Crystal & Symmetry & Theory & Result \\
\hline
Pt$_2$HfIn & P6$_3$/mmc, #194 & r²SCAN & resistivity times mean free path along worst axis 20.0 ×10⁻¹⁶ Ω m² \\
BaCuIn$_4$ & Pmma, #51 & r²SCAN & resistivity times mean free path along worst axis 42.8 ×10⁻¹⁶ Ω m² \\
CrCo$_2$Ni$_5$ & Pbam, #55 & r²SCAN & resistivity times mean free path along worst axis 11.7 ×10⁻¹⁶ Ω m²; spin polarisation of current 17 % \\
MgAg$_7$Ga$_2$Sn$_2$ & Cmmm, #65 & r²SCAN & resistivity times mean free path along worst axis 12.6 ×10⁻¹⁶ Ω m² \\
MgPd2In2 & P4/mbm & r²SCAN & resistivity times mean free path along worst axis 22.7 ×10⁻¹⁶ Ω m² \\
VRuRh2 & P4/mmm & r²SCAN & resistivity times mean free path along worst axis 7.21 ×10⁻¹⁶ Ω m² \\
Y$_6$SbAs$_2$P$_3$ & C2/m, #12 & r²SCAN & resistivity times mean free path along worst axis 108 ×10⁻¹⁶ Ω m² \\
ZrTaGa & Ima2, #46 & r²SCAN & resistivity times mean free path along worst axis 30.0 ×10⁻¹⁶ Ω m² \\
YScZn$_2$Sn$_2$ & P6$_3$/mmc, #194 & r²SCAN & resistivity times mean free path along worst axis 86.3 ×10⁻¹⁶ Ω m² \\
Ca$_3$LaAl$_8$ & P3m1, #156 & r²SCAN & resistivity times mean free path along worst axis 18.5 ×10⁻¹⁶ Ω m² \\
Mn$_2$Pd$_3$Zn & P2/m, #10 & r²SCAN & resistivity times mean free path along worst axis 43.0 ×10⁻¹⁶ Ω m² \\
Ba$_2$Pd$_5$Ge$_4$ & Fmmm, #69 & r²SCAN & resistivity times mean free path along worst axis 22.8 ×10⁻¹⁶ Ω m² \\
V$_2$CrMn & P4/mmm, #123 & r²SCAN & resistivity times mean free path along worst axis 10.3 ×10⁻¹⁶ Ω m²; spin polarisation of current -39 % \\
Cu4Ag & P4/nmm & r²SCAN & resistivity times mean free path along worst axis 8.95 ×10⁻¹⁶ Ω m² \\
Sr$_3$ZnAl$_3$Ge$_2$ & P$\bar{6}$2m, #189 & r²SCAN & resistivity times mean free path along worst axis 31.6 ×10⁻¹⁶ Ω m² \\
Sc$_4$PtCu$_2$Ag & R$\bar{3}$m, #166 & r²SCAN & resistivity times mean free path along worst axis 13.5 ×10⁻¹⁶ Ω m² \\